Simulation summary

tungsten selenide WSe$_3$ [P6/mmm] / DFT-LDA (remark: doubtful: it includes the strain energy of another functional's geometry) / energy relative to the P4/ncc structure: 262.5 meV/atom
h-WO$_3$ [P6/mmm] / DFT (PBE) (remark: doubtful: it includes the strain energy of another functional's geometry) / energy relative to the P4/ncc structure: 29.97 meV/atom